When MgCdSn2P2As2 (P1) (under uniaxial strain of +3% in the [100] direction, other dimensions fixed) is calculated with r2SCAN, the energy relative to the unstrained cell is 6.115 meV/atom and the uniaxial stress, positive in tension is 2.427 GPa.

When Na2NiZnO4 (P2/m) (+2.4% [100] uniaxial strain) is calculated with PET-MAD-S 1.6 (machine-learned potential), the energy relative to the unstrained cell is 3.225 meV/atom and the uniaxial stress, positive in tension is 4.179 GPa.

When Zn4Se3Te (Pmm2) (+3.6% shear strain between [100] and [001]) is calculated with r2SCAN+rVV10, the energy relative to the unstrained cell is 1.469 meV/atom and the shear stress is 0.550 GPa.

When 4H-Ge (-2.4% [11-20] uniaxial strain) is calculated with PET-OMat-S (machine-learned potential), the energy relative to the unstrained cell is 4.926 meV/atom and the uniaxial stress, positive in tension is -2.752 GPa.

When MgCu2SiS4 (I-42m) (+2.25% (001) biaxial strain, out-of-plane dimension fixed) is calculated with mBEEF, the energy relative to the unstrained cell is 8.470 meV/atom and the mean in-plane stress, positive in tension is 4.006 GPa.

When ZnAl2O4 spinel (Fd-3m) (-2% biaxial strain in the (110) plane) is calculated with optB88-vdW, the energy relative to the unstrained cell is 9.491 meV/atom and the mean in-plane stress, positive in tension is -7.920 GPa.

When Ga2Al2AsSb3 (P3m1) (+1% biaxial strain in the (11-20) plane) is calculated with PET-MAD-S 1.6 (machine-learned potential), the energy relative to the unstrained cell is 1.941 meV/atom and the mean in-plane stress, positive in tension is 1.104 GPa.

When Sc2TeS (R3m) (+1% isotropic strain within the (11-20) plane) is calculated with PET-OMat-S (machine-learned potential), the energy relative to the unstrained cell is 2.328 meV/atom and the mean in-plane stress, positive in tension is 1.643 GPa.

When K2HOCl (P21/m) (+2% uniaxial strain along [001]) is calculated with r2SCAN, the energy relative to the unstrained cell is 0.802 meV/atom and the uniaxial stress, positive in tension is 0.621 GPa.

When Heusler TiCu2Al (+1.6% isotropic strain within the (001) plane) is calculated with EAM (force field), the energy relative to the unstrained cell is -0.639 meV/atom and the mean in-plane stress, positive in tension is -0.285 GPa.

We ran r2SCAN on AgGaSe2O8 (C2/m) (-3% (001) biaxial strain, out-of-plane dimension fixed) and found that its energy relative to the unstrained cell is 14.80 meV/atom and its mean in-plane stress, positive in tension is -6.312 GPa.

We ran r2SCAN+D3(BJ) on Mg2CdZnO4 (I-42m) (+2.4% (001) biaxial strain, out-of-plane dimension fixed) and found that its energy relative to the unstrained cell is 11.85 meV/atom and its mean in-plane stress, positive in tension is 5.949 GPa.